Computed values

Pt$_4$Ag (Immm, orthorhombic) | r2SCAN | average volume per atom 15.6 Å³ per atom
Ba$_2$AgAl$_3$Sn$_4$ (P$\bar{4}$m2, tetragonal) | r2SCAN | worst-axis resistivity scaling figure of merit ρ$_0$ × λ 116 ×10⁻¹⁶ Ω m²